Calculated properties

According to r2SCAN, Sn<sub>2</sub>NiLa<sub>2</sub> (C2/m, #12) has an interband imaginary permittivity ε″ at 0.5 eV of 42, an interband imaginary permittivity ε″ at 0.75 eV of 29, an interband imaginary permittivity ε″ at 1 eV of 26, an interband imaginary permittivity ε″ at 1.25 eV of 22, an interband imaginary permittivity ε″ at 1.5 eV of 17 and an interband imaginary permittivity ε″ at 2 eV of 15.
According to HSE06, SnPb<sub>2</sub>Rb<sub>3</sub>Cl<sub>9</sub> (P-3m1, #164) has a calculated energy gap of 2.12 eV.
At the r2SCAN level, AlMoTiHf (P4mm, #99) shows a bulk modulus B of 139 GPa.
At the r2SCAN+rVV10 level, Nb<sub>2</sub>Cs<sub>3</sub>S<sub>11</sub> (P2<sub>1</sub>/c, #14) shows a distance between nearest sulfur atoms of 2.08 angstrom, a closest Nb–S contact distance of 2.22 angstrom and a closest Cs–S contact distance of 3.40 angstrom.
At the r2SCAN level, AlNaSeS (Cc, #9) shows a magnitude of C<sub>Q</sub>(S) of 10.7 MHz and a highest nuclear quadrupole resonance frequency of sulfur of 5.81 MHz.
According to r2SCAN, Zr<sub>8</sub>O<sub>3</sub>N (C2/m, #12) has an elastic modulus c<sub>11</sub> of 311 GPa, an elastic modulus c<sub>12</sub> of 105 GPa, an elastic modulus c<sub>13</sub> of 107 GPa, an elastic modulus c<sub>22</sub> of 318 GPa, an elastic modulus c<sub>23</sub> of 84.4 GPa and an elastic modulus c<sub>33</sub> of 320 GPa.
According to r2SCAN, GaPdNiLa (R3m, #160) has a ⟨q<sub>Bader</sub>⟩(La) of 1.49 e, a ⟨q<sub>Bader</sub>⟩(Ni) of -0.56 e, a ⟨q<sub>Bader</sub>⟩(Pd) of -0.96 e and a ⟨q<sub>Bader</sub>⟩(Ga) of 0.03 e.
At the r2SCAN+rVV10 level, GaY<sub>5</sub>Te<sub>4</sub> (I4/m, #87) shows a cell volume per atom of 28.5 Å³/atom.
At the r2SCAN+U level, Cu3Cr4(PO4)6 (P-1) shows an electron effective mass at 16° from [1−11] of 46 m0.
According to r2SCAN, AlAu<sub>4</sub>Mg<sub>2</sub>Sc (R-3m, #166) has an elastic modulus c<sub>11</sub> of 173 GPa, an elastic modulus c<sub>12</sub> of 77.8 GPa, an elastic modulus c<sub>13</sub> of 78.5 GPa, an elastic modulus c<sub>33</sub> of 152 GPa, an elastic modulus c<sub>44</sub> of 29.5 GPa and an elastic modulus c<sub>14</sub> of -9.2 GPa.
According to r2SCAN, Pd<sub>2</sub>Zr (I4/mmm, #139) has a density of states at the Fermi level of 0.58 per eV per atom.
According to r2SCAN, rock-salt HoS has a ħω_p of 7.22 eV, a Fermi-surface rms average of v<sub>F</sub> of 9.82 ×10⁵ m/s and an interconnect figure of merit ρλ of 9.75 ×10⁻¹⁶ Ω m².
According to r2SCAN, CuNpAs<sub>2</sub> (P4/nmm, #129) has a density of states at the Fermi level of 0.33 per eV per atom.
At the r2SCAN level, Ta<sub>3</sub>MgS<sub>6</sub> (P6<sub>3</sub>22, #182) shows a density of states at the Fermi level of 0.30 per eV per atom.
According to r2SCAN, Ta2V3Co (R-3m) has a CIE 1976 lightness of 83, a CIE a* of 0.00, a CIE 1976 b* coordinate of 3 and a colour coordinate C* (CIELAB) of 3.
According to r2SCAN+rVV10, As<sub>2</sub>Te<sub>5</sub> (C2/m, #12) has a ⟨q<sub>Bader</sub>⟩(As) of 0.05 e and a ⟨q<sub>Bader</sub>⟩(Te) of -0.02 e.
At the r2SCAN+rVV10 level, Rb2Ca2BiAs (P4mm) shows a VB1–VB2 splitting of 0.00 eV.
According to r2SCAN, Y4SnCBi (Cmcm) has a Fermi-level DOS projected onto Y 4d orbitals (per eV per Y atom) of 0.91, a Fermi-level DOS projected onto Sn 5s orbitals (per eV per Sn atom) of 0.010, a Fermi-level DOS projected onto Sn 5p orbitals (per eV per Sn atom) of 0.099, a Fermi-level DOS projected onto C 2p orbitals (per eV per C atom) of 0.060, a Fermi-level DOS projected onto Bi 6s orbitals (per eV per Bi atom) of 0.009 and a Fermi-level DOS projected onto Bi 6p orbitals (per eV per Bi atom) of 0.052.
At the r2SCAN+rVV10 shifted to the HSE06 gap level, C<sub>10</sub>H<sub>18</sub>N<sub>4</sub>O<sub>6</sub> (P-1, #2) shows a refractive index at 589 nm at 44° to the c axis of 1.49, a 589 nm refractive index along an indicatrix axis inclined at 54° to b of 1.67 and a 589 nm refractive index along an indicatrix axis inclined at 45° to b of 1.67.
According to r2SCAN+U, Ni<sub>3</sub>TiSb<sub>2</sub>P<sub>6</sub>O<sub>24</sub> (R3, #146) has a cell volume per atom of 12.5 Å³/atom.
According to r2SCAN, Mn<sub>7</sub>Ti<sub>5</sub> (P-3m1, #164) has a magnetization M of 0.63 μ_B/atom.
At the r2SCAN level, NaAtO<sub>2</sub>F<sub>2</sub> (Cmcm, #63) shows a convex hull distance ΔE<sub>hull</sub> of 0.0 meV per atom, a density of 5.38 g cm⁻³ and a ΔE<sub>f</sub> with SOC of -1.445 eV per atom.
According to HSE06, LiCm<sub>2</sub>HO<sub>3</sub> (Immm, #71) has a calculated energy gap of 3.17 eV.
At the r2SCAN+rVV10 level, AgSbP<sub>2</sub>S<sub>6</sub> (P-1, #2) shows a G of 14.6 GPa, a tensile modulus of 35.7 GPa, a Poisson's ratio of 0.23, a density of 3.62 g cm⁻³, a bulk modulus of 18.4 GPa and a universal anisotropy factor A<sub>U</sub> of 3.7.
According to r2SCAN+U+rVV10, FeB<sub>2</sub>F<sub>8</sub> (C2/m, #12) has a principal component of the electric field gradient at the iron site of 17.4 ×10²¹ V/m², an EFG asymmetry (Fe) of 0.17, a principal component of the electric field gradient at the boron site of -0.78 ×10²¹ V/m², an EFG asymmetry (B) of 0.36, a magnitude of C<sub>Q</sub>(B) of 0.769 MHz and a highest nuclear quadrupole resonance frequency of boron of 0.393 MHz.
According to r2SCAN, Ru<sub>2</sub>TaHf<sub>3</sub> (P4/mmm, #123) has an unscreened free-electron (Drude) plasma energy of 4.83 eV, a minimum unscreened plasma energy over polarizations of 3.62 eV, a lowest plasmon frequency of 20.45 eV, a plasmonic FOM (−Re ε/Im ε) at 633 nm of 0.01, a solar absorptance of an opaque sample of 42 % and a T<sub>vis</sub> of a 10 nm film of 22 %.
At the r2SCAN level, AlRb<sub>2</sub>Te<sub>3</sub>O<sub>12</sub> (R-3m, #166) shows a magnitude of C<sub>Q</sub>(Al) of 0.578 MHz, a highest nuclear quadrupole resonance frequency of aluminum of 0.173 MHz, a principal component of the electric field gradient at the tellurium site of -20.2 ×10²¹ V/m² and an EFG asymmetry (Te) of 0.18.
At the r2SCAN level, CoTl<sub>3</sub>Na<sub>4</sub>O<sub>8</sub> (R-3m, #166) shows a VB1–VB2 splitting of 0.00 eV.
According to r2SCAN+U, Fe2(HPO3)F2 (Pnma) has an elastic modulus c<sub>44</sub> of 32.3 GPa, an elastic modulus c<sub>55</sub> of 32.3 GPa and an elastic modulus c<sub>66</sub> of 40.2 GPa.
According to r2SCAN, Rh2MnIn (Fm-3m) has a volume scaling exponent of the magnetic moment of 0.36 and a bulk modulus of 174 GPa.
According to r2SCAN, Al<sub>3</sub>PdZr<sub>3</sub>Si<sub>2</sub> (P-62m, #189) has a magnetization M of 0.05 μ_B/atom.
At the r2SCAN level, BaZn<sub>2</sub>B<sub>2</sub>O<sub>6</sub> (P2<sub>1</sub>2<sub>1</sub>2<sub>1</sub>, #19) shows a K/μ of 3.12, a longitudinal speed of sound of 4.89 km/s, a speed of sound (transverse waves) of 2.32 km/s, an average acoustic velocity of 2.61 km/s, a Debye temperature (Θ<sub>D</sub>) of 333 K and a minimal lattice thermal conductivity (k<sub>min</sub>) of 0.98 W m⁻¹ K⁻¹.